Simulation summary

cubic Ag6BiO8 in Fm-3m was studied in r2SCAN, where its net magnetic moment μ equals 0.0 μ_B/atom.
rhombohedral NTaTi2 in R-3m was studied in r2SCAN, where its net magnetic moment μ equals 0.0 μ_B/atom.